Q: What does r2SCAN meta-GGA give for polar Pca2₁ Hf0.5Zr0.5O2 containing Er on 6.25% of cation sites together with compensating O-site vacancies on 1.56% of O sites ((001) film, 0% biaxial strain, Hf15Zr15Er2O63 SQS cell, single domain, axis 1 = long axis, axis 3 ∥ P (fluorite reference)) (remark: not checked against measurements)?
A: The stress-form piezoelectric constant (e33) is -1.23 C/m2, the stress-form piezoelectric constant (e31) is -1.52 C/m2, the stress-form piezoelectric constant (e32) is -1.53 C/m2, the stress-form piezoelectric constant (e15) is -0.24 C/m2 and the stress-form piezoelectric constant (e24) is 0.65 C/m2.

Q: What does DFT-LDA give for Hf0.5Zr0.5O2 in the polar orthorhombic Pca2_1 structure with La replacing 12.5% and Si replacing 6.25% of the cations, charge-balanced by vacancies on 3.12% of the O sites (unstressed, one Hf13Zr13La4Si2O62 special quasi-random structure, single-domain, long axis labelled 1, positive 3 along the polarization relative to the fluorite parent phase) (remark: not checked against measurements; functionals disagree widely)?
A: The stress-form piezoelectric constant (e33) is 0.89 C/m2.

Q: What does r²SCAN+rVV10 give for GaN (wurtzite), Sb content 16.7% of cation sites (unstressed single-domain crystal, disorder represented by a single Ga40Sb8N48 quasirandom cell) (remark: not checked against measurements; the gap is narrow, which makes responses unsure)?
A: The stress-form piezoelectric constant (e33) is 0.19 C/m2, the stress-form piezoelectric constant (e31) is -0.05 C/m2, the stress-form piezoelectric constant (e15) is -0.29 C/m2 and the thin-film piezoelectric stress constant e31,f (clamped) is -0.11 C/m2.

Task: estimate the DFT-LDA result for Al0.67Sc0.33N (wurtzite), La content 16.7% of cation sites (film orientation (0001), +3% biaxial strain, single quasi-random Al24Sc16La8N48 supercell, mono-domain) (remark: not checked against measurements).
Answer: stress-form piezoelectric constant (e33) 3.01 C/m2, stress-form piezoelectric constant (e31) -0.62 C/m2, stress-form piezoelectric constant (e15) -0.31 C/m2 and thin-film piezoelectric stress constant e31,f (clamped) -2.87 C/m2

Task: estimate the r²SCAN+rVV10 result for HfO2 (Pca2₁) ((111) film with εxx = εyy = 0% in the film plane, monodomain, index 1 for the long axis, index 3 for the polarization direction relative to fluorite) (remark: not checked against measurements).
Answer: stress-form piezoelectric constant (e33) -1.40 C/m2, stress-form piezoelectric constant (e31) -1.56 C/m2, stress-form piezoelectric constant (e32) -1.44 C/m2, stress-form piezoelectric constant (e15) -0.23 C/m2 and stress-form piezoelectric constant (e24) 0.64 C/m2

Task: estimate the GGA-PBEsol result for wurtzite AlN with 16.7% Mg and 16.7% Hf on the cation sublattice (film orientation (0001), -3% biaxial strain, single quasi-random Al32Mg8Hf8N48 supercell, mono-domain) (remark: not checked against measurements).
Answer: stress-form piezoelectric constant (e33) 1.53 C/m2, stress-form piezoelectric constant (e31) -0.77 C/m2, stress-form piezoelectric constant (e15) -0.55 C/m2 and thin-film piezoelectric stress constant e31,f (clamped) -1.41 C/m2

Task: estimate the DFT-LDA result for arsenic-substituted AlN in the wurtzite structure at an anion-site concentration of 8.33% (monodomain state, Al48N44As4 cell at its equilibrium lattice parameters) (remark: not checked against measurements).
Answer: stress-form piezoelectric constant (e33) 1.51 C/m2, stress-form piezoelectric constant (e31) -0.50 C/m2, stress-form piezoelectric constant (e15) -0.33 C/m2 and thin-film piezoelectric stress constant e31,f (clamped) -0.92 C/m2

Q: What does DFT-LDA give for polar orthorhombic (Pca21) Hf0.5Zr0.5O2 with Ga on 6.25% of the cation sites and Ta on 6.25% of the cation sites (stress-free, one quasi-random Hf14Zr14Ga2Ta2O64 cell, single domain, axis 1 the long one and 3 along the polarization as counted from fluorite) (remark: not checked against measurements)?
A: The stress-form piezoelectric constant (e33) is -1.71 C/m2, the stress-form piezoelectric constant (e31) is -1.76 C/m2, the stress-form piezoelectric constant (e32) is -1.67 C/m2, the stress-form piezoelectric constant (e15) is -0.25 C/m2 and the stress-form piezoelectric constant (e24) is 0.82 C/m2.

Task: estimate the r²SCAN+rVV10 result for wurtzite Al0.67Sc0.33N with B on 8.33% of the cation sites ((0001) film at +1% biaxial strain, one quasi-random Al28Sc16B4N48 cell, single domain) (remark: not checked against measurements).
Answer: stress-form piezoelectric constant (e33) 2.59 C/m2, stress-form piezoelectric constant (e31) -0.75 C/m2, stress-form piezoelectric constant (e15) -0.19 C/m2 and thin-film piezoelectric stress constant e31,f (clamped) -2.53 C/m2

Task: estimate the DFT-LDA result for wurtzite Al0.75Sc0.25N in which Be replaces 6.25% of the cations and 2.08% of the N sites are left vacant for charge compensation (unstressed single-domain crystal, disorder represented by a single Al33Sc12Be3N47 quasirandom cell) (remark: not checked against measurements).
Answer: stress-form piezoelectric constant (e33) 2.30 C/m2, stress-form piezoelectric constant (e31) -0.69 C/m2, stress-form piezoelectric constant (e15) -0.29 C/m2 and thin-film piezoelectric stress constant e31,f (clamped) -1.98 C/m2

Task: estimate the GGA-PBEsol result for ZrO2 in the polar orthorhombic Pca2_1 structure with Y replacing 6.25% and Ti replacing 3.12% of the cations, charge-balanced by vacancies on 1.56% of the O sites (unstressed, one Zr29Y2TiO63 special quasi-random structure, single-domain, long axis labelled 1, positive 3 along the polarization relative to the fluorite parent phase) (remark: not checked against measurements; functionals disagree widely).
Answer: stress-form piezoelectric constant (e33) -1.38 C/m2

Q: What does r²SCAN+rVV10 give for polar Pca2₁ ZrO2 containing La on 6.25% of cation sites together with compensating O-site vacancies on 1.56% of O sites ((001) film, +3% biaxial strain, Zr30La2O63 SQS cell, single domain, axis 1 = long axis, axis 3 ∥ P (fluorite reference)) (remark: not checked against measurements)?
A: The stress-form piezoelectric constant (e33) is -2.58 C/m2, the stress-form piezoelectric constant (e31) is -4.09 C/m2, the stress-form piezoelectric constant (e32) is -2.62 C/m2, the stress-form piezoelectric constant (e15) is -0.82 C/m2 and the stress-form piezoelectric constant (e24) is 0.28 C/m2.

Task: estimate the HSE06 hybrid DFT result for wurtzite AlN with Sr on 25% of the cation sites and Hf on 25% of the cation sites (stress-free, one quasi-random Al24Sr12Hf12N48 cell, single domain) (remark: not checked against measurements).
Answer: stress-form piezoelectric constant (e33) 1.66 C/m2, stress-form piezoelectric constant (e31) -0.41 C/m2, stress-form piezoelectric constant (e15) -0.29 C/m2 and thin-film piezoelectric stress constant e31,f (clamped) -1.46 C/m2

Q: What does GGA-PBEsol give for Pca2₁ HfO2 with 3.12% Te on the cation sites (unstressed, one Hf31TeO64 special quasi-random structure, single-domain, long axis labelled 1, positive 3 along the polarization relative to the fluorite parent phase) (remark: not checked against measurements)?
A: The stress-form piezoelectric constant (e33) is -1.21 C/m2, the stress-form piezoelectric constant (e31) is -1.58 C/m2, the stress-form piezoelectric constant (e32) is -1.35 C/m2, the stress-form piezoelectric constant (e15) is -0.25 C/m2 and the stress-form piezoelectric constant (e24) is 0.64 C/m2.

Task: estimate the GGA-PBEsol result for AlN (wurtzite), Gd content 4.17% of cation sites (unstressed single-domain crystal, disorder represented by a single Al46Gd2N48 quasirandom cell) (remark: not checked against measurements).
Answer: stress-form piezoelectric constant (e33) 1.62 C/m2, stress-form piezoelectric constant (e31) -0.64 C/m2, stress-form piezoelectric constant (e15) -0.37 C/m2 and thin-film piezoelectric stress constant e31,f (clamped) -1.19 C/m2

Q: What does DFT-LDA give for wurtzite Zn0.67Mg0.33O with Y on 4.17% of the cation sites and compensating vacancies on 2.08% of the cation sites (stress-free, one quasi-random Zn29Mg16Y2O48 cell, single domain) (remark: not checked against measurements)?
A: The stress-form piezoelectric constant (e33) is 1.68 C/m2, the stress-form piezoelectric constant (e31) is -0.58 C/m2, the stress-form piezoelectric constant (e15) is -0.42 C/m2 and the thin-film piezoelectric stress constant e31,f (clamped) is -1.62 C/m2.

Q: What does GGA-PBEsol give for wurtzite GaN with Mg on 8.33% of the cation sites and Si on 8.33% of the cation sites ((0001) film at -2% biaxial strain, one quasi-random Ga40Mg4Si4N48 cell, single domain) (remark: not checked against measurements)?
A: The stress-form piezoelectric constant (e33) is 0.54 C/m2, the stress-form piezoelectric constant (e31) is -0.64 C/m2, the stress-form piezoelectric constant (e15) is -0.42 C/m2 and the thin-film piezoelectric stress constant e31,f (clamped) is -0.77 C/m2.

Q: What does r²SCAN+rVV10 give for polar orthorhombic (Pca21) Hf0.5Zr0.5O2 with uncompensated vacancies on 1.56% of the O sites ((001) film at +2% biaxial strain, one quasi-random Hf16Zr16O63 cell, single domain, axis 1 the long one and 3 along the polarization as counted from fluorite) (remark: not checked against measurements)?
A: The stress-form piezoelectric constant (e33) is -2.32 C/m2, the stress-form piezoelectric constant (e31) is -2.74 C/m2, the stress-form piezoelectric constant (e32) is -1.93 C/m2, the stress-form piezoelectric constant (e15) is -0.51 C/m2 and the stress-form piezoelectric constant (e24) is 0.51 C/m2.

Task: estimate the r2SCAN meta-GGA result for polar orthorhombic (Pca21) ZrO2 with In on 6.25% of the cation sites and compensating vacancies on 1.56% of the O sites (stress-free, one quasi-random Zr30In2O63 cell, single domain, axis 1 the long one and 3 along the polarization as counted from fluorite) (remark: not checked against measurements).
Answer: stress-form piezoelectric constant (e33) -1.21 C/m2, stress-form piezoelectric constant (e31) -1.69 C/m2, stress-form piezoelectric constant (e32) -1.60 C/m2, stress-form piezoelectric constant (e15) -0.20 C/m2 and stress-form piezoelectric constant (e24) 0.70 C/m2

Q: What does DFT-LDA give for wurtzite Zn0.67Mg0.33O with yttrium substituted on 12.5% of cation sites and a compensating cation-vacancy concentration of 6.25% of cation sites (unstressed single-domain crystal, disorder represented by a single Zn23Mg16Y6O48 quasirandom cell) (remark: not checked against measurements)?
A: The stress-form piezoelectric constant (e33) is 1.58 C/m2, the stress-form piezoelectric constant (e31) is -0.68 C/m2, the stress-form piezoelectric constant (e15) is -0.58 C/m2 and the thin-film piezoelectric stress constant e31,f (clamped) is -1.57 C/m2.

Task: estimate the r2SCAN meta-GGA result for polar orthorhombic (Pca21) Hf0.5Zr0.5O2 with Mg on 3.12% of the cation sites and compensating vacancies on 1.56% of the O sites ((111) film at 0% biaxial strain, one quasi-random Zr16Hf15MgO63 cell, single domain, axis 1 the long one and 3 along the polarization as counted from fluorite) (remark: not checked against measurements).
Answer: stress-form piezoelectric constant (e33) -1.23 C/m2, stress-form piezoelectric constant (e31) -1.75 C/m2, stress-form piezoelectric constant (e32) -1.59 C/m2, stress-form piezoelectric constant (e15) -0.29 C/m2 and stress-form piezoelectric constant (e24) 0.66 C/m2

Task: estimate the DFT-LDA result for wurtzite Al0.75Sc0.25N co-doped with Si on 8.33% of cation sites and C on 8.33% of anion sites (unstressed single-domain crystal, disorder represented by a single Al32Sc12Si4C4N44 quasirandom cell) (remark: not checked against measurements).
Answer: stress-form piezoelectric constant (e33) 2.69 C/m2, stress-form piezoelectric constant (e31) -0.79 C/m2, stress-form piezoelectric constant (e15) -0.26 C/m2 and thin-film piezoelectric stress constant e31,f (clamped) -2.38 C/m2

Task: estimate the DFT-LDA result for wurtzite AlN with 25% Ca and 12.5% Ta on the cation sublattice (unstressed single-domain crystal, disorder represented by a single Al30Ca12Ta6N48 quasirandom cell) (remark: not checked against measurements).
Answer: stress-form piezoelectric constant (e33) 2.35 C/m2, stress-form piezoelectric constant (e31) -0.45 C/m2, stress-form piezoelectric constant (e15) -0.32 C/m2 and thin-film piezoelectric stress constant e31,f (clamped) -2.00 C/m2

Task: estimate the HSE06 hybrid DFT result for Y-doped polar orthorhombic (Pca2_1) ZrO2 with Y on 6.25% of cation sites, compensating vacancies on 1.56% and uncompensated vacancies on 3.12% of the O sites (unstressed, one Zr30Y2O61 special quasi-random structure, single-domain, long axis labelled 1, positive 3 along the polarization relative to the fluorite parent phase) (remark: not checked against measurements).
Answer: stress-form piezoelectric constant (e33) -1.37 C/m2, stress-form piezoelectric constant (e31) -1.29 C/m2, stress-form piezoelectric constant (e32) -1.43 C/m2, stress-form piezoelectric constant (e15) -0.18 C/m2 and stress-form piezoelectric constant (e24) 0.64 C/m2